With r²SCAN on a learned potential's geometries, we obtain for a single F atom inserted into amorphous Ir45Ta55 (mean over cells) (remark: the search's rougher settings may have chosen the wrong site or path; an unconverged hop may be higher; a learned potential made the glass) an average hop distance along the lowest-barrier percolating path of 1.5 angstrom.
Calculations on an extra C atom in amorphous WN (mean over cells) with r²SCAN on a learned potential's geometries (remark: a lower path may have been missed; an unconverged hop may be higher; a learned potential made the glass) yield an average hop distance along the lowest-barrier percolating path of 1.1 angstrom.
Calculations on a single C atom inserted into amorphous W2C (mean over cells) with r²SCAN on a learned potential's geometries (remark: an unconverged hop may be higher; exchange with the host's own atoms wasn't searched, and may be easier; a learned potential made the glass) yield an average hop distance along the lowest-barrier percolating path of 1.4 angstrom.